bare (100) face of TiN, surface Ti atom (bonded to 5 N, and to Cl of the adsorbate; level with the adsorbate-free surface's top heavy atom; one of 3 alike) beside intact adsorbed WOCl4, areal coverage of 0.86 per square nanometer by PBEsol ΔSCF on r²SCAN+rVV10 geometries (remark: its lab check passed, but had no case like this; its calibration, in a metal, may not carry over) -> Ti 2p3/2 BE (vs. EF, one-point calibration to experiment) 455.00 eV
Zn-substituted perovskite BaTiO3 (1 Zn on Ba sites per 8 formula units), P4mm, stress-free, axes apc ≤ bpc ≤ cpc by GGA-PBEsol (remark: the same calculation in PBEsol on the r2SCAN+rVV10 structure missed its lab check) -> ε∞ along a 6.08, high-frequency dielectric constant along b 6.08, high-frequency relative permittivity parallel to the c axis 5.34
(101) surface of α-cristobalite SiO2 with a single-silanol density of 4.9 nm⁻², C atom (in a molecule with no bond to the surface; bonded to 4 C) of intact adsorbed dicobalt hexacarbonyl tert-butylacetylene, areal coverage of 0.61 per square nanometer by PBEsol ΔSCF on r²SCAN+rVV10 geometries (remark: not checked against measurements) -> core-level C 1s binding-energy shift (relative to C bonded to 4 C in gaseous CCTBA) -0.49 eV
clean (-111)-oriented monoclinic ZrO2 surface, surface Zr atom (bonded to 6 O, and to O of the adsorbate; 1.3 Å below the adsorbate-free surface's top heavy atom) beside intact adsorbed CF3COOH, areal coverage of 0.75 per square nanometer by PBEsol ΔSCF on r²SCAN+rVV10 geometries (remark: its lab check passed, but had no case like this; at best metastable, as a reacted form is lower; a bond of the surface opens; less sure for a transition metal in a compound) -> Zr 3d5/2 core-level shift with respect to the substrate line 0.12 eV
the reaction BH3* → BH2* + H* on Ru(0001) precovered with 11.8 O per nm², 1.02 nm² cell by optB88-vdW//rev-vdW-DF2 (remark: the same calculation in rev-vdW-DF2 missed its lab check on clean surfaces' barriers) -> forward activation barrier from the adsorbed reactant 0.18 eV, reverse Ea relative to isolated adsorbed products 0.20 eV, transition-state energy relative to that on the clean surface, both referenced to the gas phase 1.36 eV
amorphous In2O3, In atom (neighbours O at 2.08, 2.17, 2.17 and 2.34 Å; H at 1.76 Å; nearest metal In at 2.99 Å; 1.76 Å from the defect) at an O vacancy with one H 2.1 Å away (charge -1; as H on metal; the missing O was bonded to 3 In; the metals nearest to the vacant site are In at 1.6 Å, In at 1.8 Å, In at 2.1 Å, In at 3.6 Å and In at 3.8 Å) by LAK on r²SCAN geometries (remark: such values missed their lab check, which had only other elements; a learned potential made the glass; it may ionize in a larger cell; metals trap two of the electrons, and in HSE06 such forms are almost never as stable as charge +1) -> quadrupole coupling constant C_Q of ¹¹⁵In -422 MHz, quadrupolar asymmetry 0.52
reaction of SiHF3 with S(O)2(OH)(OOH) in water to give H2SO4 and SiF3(OH), non-ionized species at 1 mol·L⁻¹ in pure water, solvent not modeled explicitly by PBE0-D3(BJ)/SMD//B3LYP-D4 (remark: checked against only a few measurements) -> reaction free energy at 25 °C -459.5 kJ/mol
initially bare W(110), after adsorbing 10.6 I per nm², 0.85 nm² cell by r²SCAN+rVV10 (remark: a rebuilt layer, which a real surface needn't reach) -> mean Bader charge on the unmodified surface, lifted W bonded to 5 added I -0.07 e, ⟨q_Bader⟩ after modification, lifted surface W bonded to 5 added I 0.69 e, average length of the intact W–W back bonds before surface modification, for a lifted surface W that binds 5 added I 2.737 Å, final (post-modification) average length of the surviving W–W back bonds of a lifted surface W that has gained 5 I from the added atoms 2.883 Å